First-principles data

The (010) surface of FeSb2 in Pnnm (9.8 Å film) was studied in PBE, where its magnetization M equals 0.49 μB per atom. a LiPd₂Sn(110) slab in Fm3̄m (slab thickness = 4.4 Å) was studied in r2SCAN, where its E_surf equals 0.93 J m-2. Within MACE-MPA-0 (machine-learned potential), Cd₂ZnTe₃ in Cmc2₁ (remark: without LO-TO splitting) is found to have a maximum zone-center phonon frequency (no LO-TO splitting) of 167 1/cm. B2Nb2SO7 in Cm was studied in PBEsol, where its average volume per atom equals 10.0 Å³ per atom. Th₂Zn in I4/mcm was studied in WC, where its average DOS within approximately ±0.4 eV of the Fermi level equals 1.168 states/eV per atom. a TlBi(110) slab in F4̄3m (slab thickness = 19.4 Å) was studied in r2SCAN, where its film thickness (nucleus to nucleus) equals 17.54 Å and its shortest interatomic distance equals 2.963 Å. Within HSE06@PBE, a 2D slab of SrPbBr₂I₂ in C2/m (1L nanosheet) is found to have a calculated direct gap Eg,dir of 3.962 eV. Ta substituting for Zr in ZrPtS2Se2 in P3m1 (1 in 4) was studied in rev-vdW-DF2, where its unit-cell edge length a equals 3.637 Å, its c equals 11.23 Å, its average nearest-neighbor distance at the 6-coordinate dopant site equals 2.554 Å and its change in average atomic volume equals -1.569 %. Within PBE, NbSb₂O₇F in Cmmm is found to have a formation enthalpy of -1.72 eV per atom. Within PBE, Ru-site Co in LaRu₂P₂ in I4/mmm (sublattice concentration 1/10) is found to have an average DOS within approximately ±0.4 eV of the Fermi level of 0.525 states/eV per atom. Within PBEsol+D3(BJ), antifluorite Be2B in Fm-3m is found to have an average DOS within approximately ±0.2 eV of the Fermi level of 0.251 states/eV per atom and an avg. Fermi velocity vF of 9.578 10⁵ m/s. Within MACE-MPA-0+D3(BJ) (machine-learned potential), Bi₃Sb₃SeS₂Te₆ in Cm is found to have a formation enthalpy of -0.28 eV per atom. Within PBEsol, Ge₃C in P3m1 is found to have an average DOS within approximately ±0.2 eV of the Fermi level of 0.201 states/eV per atom. Within PBE, Ti₂CrN₃ in Immm is found to have a calculated Eg of 0.00 eV. A (001) film of CoPt (about 9 Å thick ({311} on the underlying cubic axes)) was studied in r2SCAN, where its magnetization M equals 1.25 μB per atom. Within PET-MAD-S 1.6 (machine-learned potential), HfWO5 in Pm is found to have an average volume per atom of 12.9 Å³ per atom.